Calculated properties

According to DFT (PBEsol), the point defect V_Si⁰ in O4 Si1 Sn1 (space group P-42_1m) (24-atom cell) has a mean radial displacement of the defect's first coordination shell (positive outward) of 0.135 Å and a maximum atomic displacement in the host lattice of 0.411 Å.
According to DFT (PBEsol), the point defect V_Hf⁰ in Ge1 Hf1 O8 Si1 Zr1 (space group I-4) (48-atom cell) has a mean radial displacement of the defect's first coordination shell (positive outward) of 0.157 Å and a maximum atomic displacement in the host lattice of 0.263 Å.
At the PBE+D3(BJ) level, the point defect Sb_Bi⁰ in Bi1 Sb1 Te3 (space group R3m) (35-atom cell) shows a mean radial displacement of the defect's first coordination shell (positive outward) of -0.055 Å and a maximum atomic displacement in the host lattice of 0.079 Å.
According to DFT (PBE), the point defect Te_S⁰ (site 2 of 2) in Pb4 S2 Se1 Te1 (space group R3m) (32-atom cell) has a mean radial displacement of the defect's first coordination shell (positive outward) of 0.142 Å and a maximum atomic displacement in the host lattice of 0.179 Å.
At the DFT (PBEsol) level, the point defect V_K⁰ in I2 K1 Na1 (space group R-3m) (28-atom cell) shows a mean radial displacement of the defect's first coordination shell (positive outward) of 0.057 Å and a maximum atomic displacement in the host lattice of 0.090 Å.
At the DFT (PBEsol) level, the point defect Vac_Ti⁰ in C2 Ti1 V1 (space group P4/mmm) (32-atom cell) shows a mean radial displacement of the defect's first coordination shell (positive outward) of 0.007 Å and a maximum atomic displacement in the host lattice of 0.037 Å.
According to DFT (PBEsol), the point defect V_O⁰ (next to 2 Si) in O6 Si2 Ti1 (space group C222) (36-atom cell) has a mean radial displacement of the defect's first coordination shell (positive outward) of -0.306 Å and a maximum atomic displacement in the host lattice of 0.348 Å.
At the DFT (PBEsol) level, a neutral Ge vacancy (site 2 of 2) in Si3CGe2 (space group P3m1) (24-atom cell) shows a mean radial displacement of the defect's first coordination shell (positive outward) of -0.511 Å and a maximum atomic displacement in the host lattice of 0.576 Å.
According to PBE+D3(BJ), the point defect S_Sn⁰ in Pt1 S6 Sn2 (space group P-3m1) (36-atom cell) has a mean radial displacement of the defect's first coordination shell (positive outward) of -0.095 Å and a maximum atomic displacement in the host lattice of 0.124 Å.
At the DFT (PBEsol) level, the point defect As_Sb⁰ in As1 Ga1 In1 Sb1 (space group Pmm2) (32-atom cell) shows a mean radial displacement of the defect's first coordination shell (positive outward) of -0.133 Å and a maximum atomic displacement in the host lattice of 0.135 Å.
According to DFT (PBE), a neutral Mn vacancy (next to 8 Mn) in Mn3Si (space group Fm-3m) (32-atom cell) has a mean radial displacement of the defect's first coordination shell (positive outward) of -0.099 Å and a maximum atomic displacement in the host lattice of 0.099 Å.
At the r2SCAN meta-GGA level, a neutral Si vacancy (site 4 of 5) in SnGeCSi5 (space group P1) (32-atom cell) shows a mean radial displacement of the defect's first coordination shell (positive outward) of -0.493 Å and a maximum atomic displacement in the host lattice of 0.910 Å.
At the DFT-LDA level, the point defect V_Ge⁰ (site 2 of 6) in C1 Ge6 Si7 (space group P1) (28-atom cell) shows a mean radial displacement of the defect's first coordination shell (positive outward) of -0.567 Å and a maximum atomic displacement in the host lattice of 1.994 Å.
At the r2SCAN meta-GGA level, a neutral Ta vacancy in TiTaSi2 (space group P-6m2) (36-atom cell) shows a mean radial displacement of the defect's first coordination shell (positive outward) of -0.100 Å and a maximum atomic displacement in the host lattice of 0.160 Å.
At the DFT (PBE) level, the point defect Sn_Ge⁰ (site 2 of 5) in Ge5 N8 Sn1 (space group Pm) (28-atom cell) shows a mean radial displacement of the defect's first coordination shell (positive outward) of 0.138 Å and a maximum atomic displacement in the host lattice of 0.243 Å.
At the r2SCAN meta-GGA level, the point defect Zr_Rh⁰ in C16 Zr2Rh (24-atom cell) shows a mean radial displacement of the defect's first coordination shell (positive outward) of 0.096 Å and a maximum atomic displacement in the host lattice of 0.104 Å.
According to DFT (PBE), the point defect Sb_Ga⁰ (site 1 of 3) in Al2 As4 Ga3 Sb1 (space group Cm) (30-atom cell) has a mean radial displacement of the defect's first coordination shell (positive outward) of 0.259 Å and a maximum atomic displacement in the host lattice of 0.297 Å.
At the DFT (PBEsol) level, the point defect V_Al⁰ (next to 3 Al, 1 Ga and 8 Ti) in Al3 Ga1 Ti4 (space group Cmmm) (32-atom cell) shows a mean radial displacement of the defect's first coordination shell (positive outward) of -0.012 Å and a maximum atomic displacement in the host lattice of 0.033 Å.
At the DFT (PBE) level, the point defect Mo_Ga⁰ in A15 Mo3Ga (space group Pm-3n) (32-atom cell) shows a mean radial displacement of the defect's first coordination shell (positive outward) of 0.012 Å and a maximum atomic displacement in the host lattice of 0.025 Å.
At the DFT (PBEsol) level, the point defect Sn_Ge⁰ in C3 Ge1 Si3 Sn1 (space group P3m1) (32-atom cell) shows a mean radial displacement of the defect's first coordination shell (positive outward) of 0.480 Å and a maximum atomic displacement in the host lattice of 0.496 Å.
At the DFT (PBEsol) level, a neutral Si vacancy in SnSiGe2 (space group Pmm2) (32-atom cell) shows a mean radial displacement of the defect's first coordination shell (positive outward) of -0.335 Å and a maximum atomic displacement in the host lattice of 0.475 Å.
At the DFT (PBE) level, a neutral As vacancy in RuSbAs (space group Pmn21) (under -1% of biaxial strain in the (010) plane (on the ordered crystal's own axes), 24-atom cell) shows a mean radial displacement of the defect's first coordination shell (positive outward) of -0.001 Å and a maximum atomic displacement in the host lattice of 0.261 Å.
According to r2SCAN meta-GGA, a neutral O vacancy (3-fold site) in K3NbO8 (space group I-42m) (24-atom cell) has a mean radial displacement of the defect's first coordination shell (positive outward) of -0.809 Å and a maximum atomic displacement in the host lattice of 0.810 Å.
At the DFT (PBEsol) level, the point defect Si_Ge⁰ (site 7 of 7) in Ge7 Si1 (space group P3m1) (32-atom cell) shows a mean radial displacement of the defect's first coordination shell (positive outward) of -0.036 Å and a maximum atomic displacement in the host lattice of 0.043 Å.
At the DFT (PBE) level, a neutral Al-on-Ti antisite in TiAl4 (space group Immm) (35-atom cell) shows a mean radial displacement of the defect's first coordination shell (positive outward) of 0.017 Å and a maximum atomic displacement in the host lattice of 0.082 Å.
At the DFT (PBEsol) level, the point defect Ti_Sr⁰ in antiferrodistortive SrTiO3 (40-atom cell) shows a mean radial displacement of the defect's first coordination shell (positive outward) of -0.088 Å and a maximum atomic displacement in the host lattice of 0.569 Å.
According to DFT (PBEsol), the point defect V_N⁰ (next to 1 Ge and 3 Si) in Ge3 N8 Si3 (space group R-3m) (28-atom cell) has a mean radial displacement of the defect's first coordination shell (positive outward) of 0.013 Å and a maximum atomic displacement in the host lattice of 0.136 Å.
According to DFT (PBE), the point defect V_Si⁰ (next to 3 Mo, 5 Si and 2 W) in Mo1 Si6 W2 (space group Fmmm) (27-atom cell) has a mean radial displacement of the defect's first coordination shell (positive outward) of -0.002 Å and a maximum atomic displacement in the host lattice of 0.124 Å.
At the rev-vdW-DF2 level, a neutral S-on-Se antisite in ZrSSe (space group P3m1) (27-atom cell) shows a mean radial displacement of the defect's first coordination shell (positive outward) of -0.024 Å and a maximum atomic displacement in the host lattice of 0.024 Å.
According to DFT (PBEsol), the point defect Te_Cd⁰ in Cd4 Se3 Te1 (space group P-43m) (32-atom cell) has a mean radial displacement of the defect's first coordination shell (positive outward) of 0.135 Å and a maximum atomic displacement in the host lattice of 0.246 Å.
At the DFT (PBE) level, a neutral W vacancy in hexagonal WC (space group P-6m2) (under +0.5% of biaxial strain in the (0001) plane, 36-atom cell) shows a mean radial displacement of the defect's first coordination shell (positive outward) of 0.103 Å and a maximum atomic displacement in the host lattice of 0.117 Å.
According to r2SCAN meta-GGA, the point defect V_O⁰ (site 3 of 5) in coesite (SiO2) (24-atom cell) has a mean radial displacement of the defect's first coordination shell (positive outward) of -0.213 Å and a maximum atomic displacement in the host lattice of 0.220 Å.